Calculated properties

orthorhombic titanium oxybromide (TiOBr) [Pmmn]
functional: r²SCAN0
remark: in its own antiferromagnetic order
net magnetic moment μ: 0.00 μ_B/atom

siderite (iron carbonate) [R-3c]
functional: HSE06+D3
remark: D3 may have made this false; in its own antiferromagnetic order
net magnetic moment μ: 0.00 μ_B/atom